DFT results

clean (100)-oriented tungsten surface, one impact of a neutral 8 eV He atom, incident along the normal, on a line that passes 0.55 Å from W at the top and 1.49 Å from W 1.5 Å below the top, slab at 0 K; r²SCAN molecular dynamics (remark: not checked against measurements; one trajectory, not a mean); exit angle of the scattered He from the surface normal: 47 degrees; scattering angle of reflected He relative to the incident direction: 133 degrees